At the DFT-r2SCAN level, GaCe in Cmcm, No. 63 shows an elastic constant C$_{11}$ of 79.9 GPa, an elastic constant C$_{12}$ of 32.3 GPa, an elastic constant C$_{13}$ of 22.1 GPa, an elastic constant C$_{22}$ of 85.7 GPa, an elastic constant C$_{23}$ of 22.7 GPa and an elastic constant C$_{33}$ of 94.8 GPa.

At the r²SCAN+U level, Ba3Fe2HfO9 in P-3m1 shows an elastic constant C$_{11}$ of 285 GPa, an elastic constant C$_{12}$ of 89.3 GPa, an elastic constant C$_{13}$ of 78.9 GPa, an elastic constant C$_{33}$ of 297 GPa, an elastic constant C$_{44}$ of 81.9 GPa and an elastic constant C$_{14}$ of 17.0 GPa.

At the DFT-r2SCAN level, Rh$_2$RuSc$_3$Si$_3$ in Amm2, No. 38 shows an elastic constant C$_{44}$ of 99.8 GPa, an elastic constant C$_{55}$ of 111 GPa and an elastic constant C$_{66}$ of 110 GPa.

At the DFT-r2SCAN level, MgCa$_4$ in C2/m, No. 12 shows an elastic constant C$_{44}$ of 17.3 GPa, an elastic constant C$_{55}$ of 9.6 GPa, an elastic constant C$_{66}$ of 16.7 GPa, an elastic constant C$_{15}$ of 9.8 GPa, an elastic constant C$_{25}$ of 0.3 GPa and an elastic constant C$_{35}$ of -9.7 GPa.

At the DFT-r2SCAN level, ordered Hf$_2$CuAs$_{0.5}$P$_{0.5}$ in Pm, No. 6 shows an elastic constant C$_{44}$ of 136 GPa, an elastic constant C$_{55}$ of 87.7 GPa, an elastic constant C$_{66}$ of 101 GPa, an elastic constant C$_{15}$ of -6.1 GPa, an elastic constant C$_{25}$ of 8.6 GPa and an elastic constant C$_{35}$ of -12.9 GPa.

At the DFT-r2SCAN level, ScZn$_2$AsO$_6$ in C2/c, No. 15 shows an elastic constant C$_{11}$ of 214 GPa, an elastic constant C$_{12}$ of 97.8 GPa, an elastic constant C$_{13}$ of 111 GPa, an elastic constant C$_{22}$ of 288 GPa, an elastic constant C$_{23}$ of 131 GPa and an elastic constant C$_{33}$ of 331 GPa.

According to r²SCAN+rVV10, GaTeSe$_2$ in P1, No. 1 has an elastic constant C$_{45}$ of 2.0 GPa, an elastic constant C$_{46}$ of -0.8 GPa and an elastic constant C$_{56}$ of -2.5 GPa.

At the r²SCAN+U level, MnNbO4 in Pm shows an elastic constant C$_{44}$ of 75.7 GPa, an elastic constant C$_{55}$ of 68.9 GPa, an elastic constant C$_{66}$ of 33.9 GPa, an elastic constant C$_{15}$ of 32.5 GPa, an elastic constant C$_{25}$ of 22.4 GPa and an elastic constant C$_{35}$ of 54.1 GPa.

According to DFT-r2SCAN, potassium hexafluororuthenate(V) in R$\bar{3}$m, No. 166 has an elastic constant C$_{11}$ of 39.4 GPa, an elastic constant C$_{12}$ of 20.2 GPa, an elastic constant C$_{13}$ of 9.0 GPa, an elastic constant C$_{33}$ of 42.0 GPa, an elastic constant C$_{44}$ of 7.5 GPa and an elastic constant C$_{14}$ of 0.0 GPa.

According to DFT-r2SCAN, PtRb$_4$Si$_2$O$_7$ in P$\bar{1}$, No. 2 has an elastic constant C$_{11}$ of 57.1 GPa, an elastic constant C$_{12}$ of 30.7 GPa, an elastic constant C$_{13}$ of 22.3 GPa, an elastic constant C$_{22}$ of 61.0 GPa, an elastic constant C$_{23}$ of 35.4 GPa and an elastic constant C$_{33}$ of 59.7 GPa.

According to DFT-r2SCAN, PdZr$_3$S in Cmcm, No. 63 has an elastic constant C$_{11}$ of 190 GPa, an elastic constant C$_{12}$ of 117 GPa, an elastic constant C$_{13}$ of 94.8 GPa, an elastic constant C$_{22}$ of 173 GPa, an elastic constant C$_{23}$ of 97.1 GPa and an elastic constant C$_{33}$ of 241 GPa.

According to DFT-r2SCAN, W2RuIr9 in P4/mmm has an elastic constant C$_{11}$ of 597 GPa, an elastic constant C$_{12}$ of 236 GPa, an elastic constant C$_{13}$ of 230 GPa, an elastic constant C$_{33}$ of 589 GPa, an elastic constant C$_{44}$ of 266 GPa and an elastic constant C$_{66}$ of 277 GPa.